DFT results

Ag1 Mg1 Pd1 Sr1 (R3m), (11-20)-oriented surface, 4.6-Å-thick slab
functional: HISS+SOC
theoretical band gap Eg: 0.00 eV

S1 Te1 W1, nanosheet
functional: HISS
remark: doubtful
electron affinity χ: 4.49 eV

Al2 Cr1 Ir1 (Fm-3m), (110)-oriented surface, 6.4-Å-thick slab
functional: LDA
magnetization M: 0.86 μB/atom

Al1 Mo1 (P4/nmm), (100)-oriented surface, 4.8-Å-thick slab
functional: PBEsol
density of states within about 0.2 eV of the Fermi energy: 0.848 states/eV per atom

Ag1 Cu1 O2 (P6_3/mmc)
functional: vdW-DF-cx
density of states within about 0.4 eV of the Fermi energy: 0.848 states/eV per atom
largest atomic spin magnetic moment: 0.001 μB

Ga1 Sr1 Zn3 (I4mm), neutral oxygen interstitial, 25-atom supercell, referenced to the pure elements
functional: HSE06
remark: doubtful: it includes the strain energy of another functional's geometry
formation enthalpy: -2.55 eV

Cs2 Cu1 I6 Mn1 (I4/mmm)
functional: PBEsol
ΔHf: -0.96 eV atom⁻¹

Cu6 Pt1 Zn1 (P-6m2)
functional: HSE06
density of states within about 0.4 eV of the Fermi energy: 0.262 states/eV per atom

Co1 Mo2 Ni2 Si4 (P-3m1)
functional: r²SCAN
density of states within about 0.2 eV of the Fermi energy: 0.949 states/eV per atom

Ba2 O1 P2 Sr2 (I4/mmm), (100)-oriented surface, 9.6-Å-thick slab
functional: SG4
theoretical band gap Eg: 0.82 eV

As3 Cs1 Mg2 Zn2 (P-4m2), neutral antisite arsenic on the magnesium sublattice, 32-atom supercell
functional: PBEsol
theoretical max. energy gap near EF: 0.318 eV
theoretical ε(lowest unoccupied) − ε(highest occupied): 0.000 eV

Ir2 Si2 Ta1 Zr1 (P2_1/m), aluminum-for-silicon substitution (9-fold site), 1 out of 8
functional: r²SCAN
ΔE_sub: 0.78 eV

MgSc2CSb (P4/mmm), neutral Mg-on-Sc antisite, 30-atom cell
functional: r²SCAN
mean outward displacement of first-shell atoms from the defect site: -0.021 angstrom
maximum host-atom displacement: 0.070 angstrom

Ag2 O3 S1 (P2_1/c), (001)-oriented surface, 9.4-Å-thick slab
functional: HSE06
electron affinity χ: 2.89 eV

Ir2 Pt1 (Cmcm)
functional: HLE17
density of states within about 0.2 eV of the Fermi energy: 1.408 states/eV per atom

Hf1 Mg2 Pt3 (P-3m1)
functional: SevenNet-l3i5 (machine-learned potential)
wavenumber of the lowest-lying optical phonon at the Brillouin zone centre (negative if imaginary): 12.43 cm-1

Ti2InN (R-3m), (11-20) surface, 4.6 Å film
functional: r²SCAN
specific surface energy: 1.80 J m⁻²

LaCuO3 (R-3c)
functional: r²SCAN+SOC
density of states within about 0.4 eV of the Fermi energy: 0.239 states/eV per atom

Ge1 Mn2 (I4/mmm), (001)-oriented surface, 18.4-Å-thick slab
functional: r²SCAN
remark: doubtful
electron work function: 4.33 eV

AgCuAl4 (P3m1)
functional: SevenNet-l3i5 (machine-learned potential)
C44: 25.71 GPa
ν (Hill average): 0.372
longitudinal wave velocity of the polycrystalline aggregate: 4.987 km s⁻¹
polycrystalline shear wave velocity: 2.255 km s⁻¹
Debye temperature from elastic constants: 302.3 K

As2 Se3 (P-3m1), nanosheet, 2 ML
functional: PBEsol+D3(BJ)
ionization potential (IP): 5.02 eV

Cd5 Hg1 Se3 Te3 (P3m1), neutral selenium vacancy (site 2 of 3), 36-atom supercell
functional: PBEsol
theoretical ε(lowest unoccupied) − ε(highest occupied): 0.074 eV

ordered Hg0.8Zn0.2Se0.4Te0.6 (Cm), neutral tellurium vacancy (site 3 of 3), 30-atom supercell, referenced to the pure elements
functional: MS1
remark: doubtful: it includes the strain energy of another functional's geometry
formation enthalpy: 1.71 eV

ZnMoF6 (R-3)
functional: HSE06
theoretical band gap Eg: 2.28 eV